Computed values

HSE06 gives a (11-20)-oriented slab of ordered Mg0.5Zn0.5Se (film thickness ~8 Å, {110}-oriented with respect to the parent cubic axes, Te in place of the outermost Se) a calculated Eg of 3.18 eV.
LDA gives the rutile rhodium dioxide (100) surface (film thickness 4.5 Å) an electron work function of 6.65 eV.
r2SCAN+rVV10 predicts that Sb substituting for Mg (next to 1 S and 3 Te) in Mg3S2Te (P3m1, No. 156) (substituted fraction x = 1/12) (remark: doubtful: the moment doesn't fit the electron count, so bands are partly filled on this k-mesh) has a total spin magnetic moment of the cell of 0.656 μ_B and a largest single-site spin moment (m_max) of 0.194 μ_B.
PBE predicts that Ti2ZrHf2N5 (I4/mmm, No. 139) has an average DOS within approximately ±0.4 eV of the Fermi level of 0.375 states/eV per atom.
PBEsol gives the (010) surface of Fe3CoPdNi (Amm2) (5.6 Å film) a total magnetic moment per atom of 1.94 μB/atom.
MACE-MPA-0 (machine-learned potential) gives the (110) surface of CoNiCu2 (Pmmm) (4.1 Å film) a surface energy per unit area of 1.56 J m-2.
PBEsol gives a 2D sheet of MoTaS2Se2 (Pm, No. 6) (1-layer) an electron work function of 5.68 eV.
PBEsol predicts that the Ta2ZrC3 (100) surface (P2_1/m, No. 11) (film thickness 11.1 Å) has a mean NN distance of 2.154 Å, an extent of the slab's atomic coordinates along the surface normal of 9.840 Å and a separation of the closest pair of atoms of 2.065 Å.